Calculated properties

Within r2SCAN+D4, the (100) Cd2 Hg1 S2 Te1 surface (I-4m2) (film 4.3 angstroms in thickness) is found to have an electron affinity of 4.08 eV. Within rMS-RPBEl, the (110) O1 S1 Zn2 surface (I-42d) (film 5.2 angstroms in thickness) is found to have an electron affinity of 3.66 eV. The (11-20) surface of CsIBr₂ (cesium dibromoiodide) (R-3m) (film 16.1 angstroms in thickness) was studied in vdW-DF3-opt1, where its electron affinity equals 4.27 eV. Within r2SCAN, the (001) surface of BeTlBr3 (C2/m) (16.3 Å film) is found to have an electron affinity of 2.83 eV. the (110) H2 Hf1 Se2 surface (C2/m) (film 13.2 angstroms in thickness) was studied in r2SCAN, where its electron affinity equals 5.12 eV. Within BEEF-vdW, the (100) Ga1 In4 P4 Sb1 surface (Imm2) (film 8.4 angstroms in thickness) is found to have an electron affinity of 4.23 eV. The (11-20) surface of SrRhO6I (P312) (10.4 Å film) was studied in r2SCAN, where its electron affinity equals 4.68 eV. Within HISS, the (010) surface of LiLa2NbO6 (P21/c) (8.6 Å film) is found to have an electron affinity of 1.48 eV. Within r2SCAN, the (11-20) I1 O6 Pb1 Sc1 surface (P312) (film 5.4 angstroms in thickness) is found to have an electron affinity of 4.60 eV. Within LAK, the (100) Al1 B1 N2 surface (P-4m2) (film 9.8 angstroms in thickness) is found to have an electron affinity of 3.00 eV. the (100) Ca1 O8 Ti2 W1 surface (C2/m) (film 7.0 angstroms in thickness) was studied in MGGAC, where its electron affinity equals 4.39 eV. Within HSEsol+SOC, the (010) Ag2 Si1 Te3 surface (Imm2) (film 6.5 angstroms in thickness) is found to have an electron affinity of 4.71 eV. the (11-20) Cu1 Mg1 P1 surface (P6₃mc) (film 11.8 angstroms in thickness) was studied in HSE06, where its electron affinity equals 2.69 eV. the (110) Fe1 Pt1 Sb2 Ti2 surface (I-42d) (film 8.5 angstroms in thickness) was studied in HSE06, where its electron affinity equals 3.89 eV. The (010) surface of PbGe2F6 (C2/m) (13.9 Å film) was studied in PBEsol, where its electron affinity equals 2.47 eV. A sheet of Sn2S2SeTe (Pm) (1 layer) was studied in HSE12 (remark: doubtful: this k-mesh is coarse for a metal), where its electron affinity equals 5.48 eV. The (11-20) surface of YAgSe2 (P-3m1) (12.1 Å film) was studied in optB88-vdW, where its electron affinity equals 3.92 eV. Within HSE06, the (110) Os1 Sb1 Ta1 surface (F-43m) (film 8.7 angstroms in thickness) is found to have an electron affinity of 4.09 eV. Within PBEsol, the (11-20) surface of CaIn2Ge2 (P-3m1) (4.4 Å film) is found to have an electron affinity of 3.95 eV. Within HSE06, the (001) ullmannite-type IrBiSe surface (film 9.4 angstroms in thickness) is found to have an electron affinity of 4.42 eV. The (110) surface of Cu₂GeS₃ (copper germanium sulfide) (Cmc2₁) (film 11.1 angstroms in thickness) was studied in r2SCAN+rVV10, where its electron affinity equals 4.24 eV. Within r2SCAN, the (001) surface of NaH (sodium hydride) (Fm-3m) (film 11.9 angstroms in thickness) is found to have an electron affinity of 0.56 eV. The (11-20) surface of Hg2ZnTe3 (P3m1) (4.5 Å film) was studied in r2SCAN, where its electron affinity equals 3.55 eV. A sheet of CuRuBr6 (C2/m) (1 layer) was studied in r2SCAN+D3(BJ), where its electron affinity equals 6.05 eV.